Ca2Pd3Sb (No. 166), 121Sb Mössbauer spectrum
functional: r²SCAN
antimony isomer shift referenced to InSb: 2.09 mm/s
Sb Mössbauer quadrupole coupling constant e²qQ: -3.55 mm/s
principal component of the electric field gradient at the antimony site: 8.09 ×10²¹ V/m²
Sb quadrupolar asymmetry parameter ηQ: 0.00

MnS10Ta4 (No. 160)
functional: r2SCAN+rVV10
N_3d(EF) of Mn in states/(eV·Mn atom): 0.17
N_5d(EF) of Ta in states/(eV·Ta atom): 1.23
N_3p(EF) of S in states/(eV·S atom): 0.17

LaMg2SnGe (I4mm)
functional: r²SCAN
avg. Im ε_inter for λ from 800 to 2500 nm: 22

Rb2S4SrTh (No. 10)
functional: r2SCAN+rVV10
centroid of the occupied S 3p PDOS (E_VBM = 0): -1.15 eV